First-principles data

aqueous-phase scission of the titanium–oxygen bond in Ti(OH)3-OTi(OH)3 (a molecular model for TiO2) by the HF2⁻ ion, extra explicit waters: 3, etchant: 1 M, path: new group binds to the metal first by LC-ωPBE-D3(BJ)/SMD//B3LYP-D4 (remark: this method missed its lab check; the metal has fewer neighbors than in many solids, so may react far more easily than its film; the metal may hold too few waters; ωB97M-V's barriers on metals are below measured ones; forms with a further bridge, which can be much lower, were left out) -> Gibbs free energy barrier at 25 °C (largest rise from the reactants or any preceding minimum) 44.3 kJ/mol, log10 of the Eyring rate constant per bond (s⁻¹) at 25 °C and 1 M etchant 5.0
Ga in place of one Ru atom in the top plane of the Al/Ru-terminated RuAl(110) surface by rev-vdW-DF2 (remark: this method missed its lab check on pure metals) -> substitutional incorporation energy (Ga source: gaseous GaH3 minus 3/2 H2, Ru sink: crystalline Ru) -2.47 eV, segregation energy relative to the equivalent site 4.2 Å below the surface (negative if this site is favored) -1.57 eV